Ca8Ga2Al (Immm) was studied in r2SCAN meta-GGA, where its density of states at the Fermi energy equals 0.31 per eV per atom.
Sr3Mg2Bi4 (C2/m) was studied in r²SCAN+rVV10, where its density of states at the Fermi energy equals 0.17 per eV per atom.
Within r2SCAN meta-GGA, HfTaMnFe (F-43m) is found to have a density of states at the Fermi energy of 0.21 per eV per atom.
Within r2SCAN meta-GGA, NiRh5Zn6 (Immm) is found to have a density of states at the Fermi energy of 0.44 per eV per atom.
Within r2SCAN meta-GGA, BaRhPt2In4 (R-3m) is found to have a density of states at the Fermi energy of 0.48 per eV per atom.
Rb2Sc2Bi2S (I4/mmm) was studied in r²SCAN+rVV10, where its density of states at the Fermi energy equals 0.19 per eV per atom.
Hf2Co3Ga (P63/mmc) was studied in r2SCAN meta-GGA, where its density of states at the Fermi energy equals 0.41 per eV per atom.
Within r2SCAN meta-GGA, TiRh2Sn2 (Pmmn) is found to have a density of states at the Fermi energy of 0.39 per eV per atom.
Within r2SCAN meta-GGA, Ca3Au4 (R-3) is found to have a density of states at the Fermi energy of 0.37 per eV per atom.
Ca4Mg3In2 (P-3m1) was studied in r2SCAN meta-GGA, where its density of states at the Fermi energy equals 0.62 per eV per atom.
Y3C2 (R-3c) was studied in r2SCAN meta-GGA, where its density of states at the Fermi energy equals 0.40 per eV per atom.
Within r2SCAN meta-GGA, Pt2InAl (Pmmm) is found to have a density of states at the Fermi energy of 0.26 per eV per atom.
Ti2VCo (P4/mmm) was studied in r2SCAN meta-GGA, where its density of states at the Fermi energy equals 0.85 per eV per atom.
HfRhZn11 (C2/m) was studied in r2SCAN meta-GGA, where its density of states at the Fermi energy equals 0.32 per eV per atom.
Within r²SCAN+rVV10, Ni3Se4 (R-3m) is found to have a density of states at the Fermi energy of 0.39 per eV per atom.
Within r2SCAN meta-GGA, BaSr2Ga (P4/mmm) is found to have a density of states at the Fermi energy of 0.59 per eV per atom.
Hf2Cu2Sn (Cmmm) was studied in r2SCAN meta-GGA, where its density of states at the Fermi energy equals 0.72 per eV per atom.
Within r2SCAN meta-GGA, ordered Ba0.5Ca0.5Cu5 (Pmmm) is found to have a density of states at the Fermi energy of 0.43 per eV per atom.
La3Zn22 (I4_1/amd) was studied in r2SCAN meta-GGA, where its density of states at the Fermi energy equals 0.29 per eV per atom.
Within r²SCAN+rVV10, C20H20F6O4PS8 (P-1) is found to have a density of states at the Fermi energy of 0.060 per eV per atom.
Within r²SCAN+rVV10, YSbTe (P4/nmm) is found to have a density of states at the Fermi energy of 0.17 per eV per atom.
Within r2SCAN meta-GGA, Y5Ir2 (C2/c) is found to have a density of states at the Fermi energy of 0.92 per eV per atom.
Within r2SCAN meta-GGA, CaCuSi (Imm2) is found to have a density of states at the Fermi energy of 0.33 per eV per atom.
Within r2SCAN meta-GGA, Ti3Fe2Co (P4/mmm) is found to have a density of states at the Fermi energy of 0.48 per eV per atom.